First-principles data

Task: estimate the HSE06 result for complex of one oxygen vacancy and 2 hydrogen atoms near the m-HfO2(001)/a-SiO2 interface (0.2 Å inside the m-HfO2 layer, measured from interface 1) (remark: one site in one model; a metastable level; a nearby site is lower; a lower state of another sort isn't counted; includes a wider rearrangement of the stack; this method missed its lab check).
Answer: E_t − E_V (+2/+1, m-HfO2) 4.55 eV